DFT results

| formula | theory | remark | barrier to pass through the sheet from where it lands [eV] |
|---|---|---|---|
| one P atom on suspended monolayer hexagonal BN with a single B vacancy, its 3 rim atoms substituted with O | r2SCAN+rVV10 | r2SCAN+rVV10 missed the one such barrier measured; bonds of the sheet break open; the atom probably desorbs more easily than it passes; assumes that the spin changes freely | 2.33 |
| one Br atom on free-standing graphene with a divacancy rebuilt as three pentagons and three heptagons | HSE06-D3(BJ) on r2SCAN+rVV10 geometries | r2SCAN+rVV10 missed the one such barrier measured; bonds of the sheet break open; the atom probably desorbs more easily than it passes; partly strain, at r2SCAN+rVV10's lattice constant | 8.79 |